At the r2SCAN-D4/SMD//B3LYP-D4 level, the aqueous cleavage of the Si-Si bond of SiH2(OH)-SiH2OH (a cluster model of silicon) by water (3 further explicit waters, in pure water, associative path) (remark: this method missed its lab check; the change with temperature is unreliable) shows a lg(k/s⁻¹) per bond from Eyring theory in pure H2O at 80 °C of -4.0 and a lg(k/s⁻¹) per bond from Eyring theory in pure H2O at 160 °C of -2.4.

According to PBE0-D3(BJ)/SMD//B3LYP-D4, the rupture of the Si–N bond of Si(NH2)3-NHSiH3 (a molecular model of silicon nitride) by the OH⁻ anion together with the N(CH3)4⁺ cation in water (extra explicit H2O: 3, etchant: 1 mol/L, preassociated, mechanism: associative) (remark: this method missed its lab check; the change with temperature is unreliable; ωB97M-V's Si-N barriers are far below those from measured etch rates) has a log10 of the reaction rate per bond in 1/s from the Eyring equation at 80 °C with the preassociated etchant complex at 1 M of 0.6.

At the ωB97M-V/C-PCM//B3LYP-D4 level, the aqueous cleavage of the Ge-O bond of Ge(OH)3-OH by H2O2 (keeping its O-O bond) (explicit solvation by 3 further H2O, 1 mol dm⁻³ etchant, by an associative mechanism) (remark: this method missed its lab check; the change with temperature is unreliable) shows a log10 k (Eyring, per bond, k in s⁻¹, 80 °C, 1 M etchant) of 1.0.

According to r2SCAN-D4/SMD//B3LYP-D4, the aqueous cleavage of the Al-O bond of [AlF2(H2O)3-OH2]⁺ by water (water ligand exchange in neat water with 3 additional explicit waters) (remark: this method missed its lab check; the change with temperature is unreliable; ωB97M-V's barriers on metals are below measured ones) has a lg(k/s⁻¹) per bond from Eyring theory in pure H2O at 80 °C of 7.9 and a lg(k/s⁻¹) per bond from Eyring theory in pure H2O at 160 °C of 7.6.

According to LC-ωPBE-D3(BJ)/SMD//B3LYP-D4, OH⁻-induced Si–O bond scission in Si(CH3)3–OSiH3 (low-k OSG cluster model) in aqueous solution (explicit solvation by 3 further H2O, 1 mol dm⁻³ etchant, by an associative mechanism) (remark: this method missed its lab check; the change with temperature is unreliable) has a log10 k (Eyring, per bond, k in s⁻¹, 80 °C, 1 M etchant) of -0.6.

According to ωB97M-V/C-PCM//B3LYP-D4, Si–Si oxidation by HO2⁻(aq) in silicon modeled as the Si(SiH3)3-SiH3 cluster (3 more waters included explicitly, 1 mol dm⁻³ etchant, oxidation proceeds stepwise) (remark: this method missed its lab check; the change with temperature is unreliable) has a log10 k (Eyring, per bond, k in s⁻¹, 80 °C, 1 M etchant) of 6.7.

At the r2SCAN-D4/SMD//B3LYP-D4 level, the aqueous cleavage of the Si-C bond of SiF-CH2 at a corner of the cage Si4(CH2)6, whose other corners bear H (a cluster model of SiC) by OH⁻ (explicit solvation by 3 further H2O, 1 mol dm⁻³ etchant, by an associative mechanism) (remark: this method missed its lab check; the change with temperature is unreliable) shows a log10 k (Eyring, per bond, k in s⁻¹, 80 °C, 1 M etchant) of -5.8.

At the PBE0-D3(BJ)/SMD//B3LYP-D4 level, the aqueous cleavage of the Si-O bond of Si(OSiH3)2(SiH3)-OSiH3 (a cluster model of silicon's native oxide) by HF2⁻ (explicit solvation by 3 further H2O, 1 mol dm⁻³ etchant, by an associative mechanism) (remark: this method missed its lab check; the change with temperature is unreliable) shows a log10 k (Eyring, per bond, k in s⁻¹, 80 °C, 1 M etchant) of 2.1.